Simulation summary

zinc-blende GaAs, N_As–Ga_As complex, charge +1, spin 1/2, about C1 symmetry, nucleus: As with 4 Ga at 2.44 to 2.47 Å, 4.16 Å from the atom with the most spin / HSE / ⁷⁵As NQCC: 14.5 MHz / η_EFG: 0.31 / Voronoi spin population of the atom: 0.044 electrons / s contribution to the site's PAW-sphere spin magnetisation: 0.001 electrons / net p-electron spin within the atom's projector augmented-wave sphere: 0.024 electrons / d-orbital spin population in the atom's PAW sphere: 0.001 electrons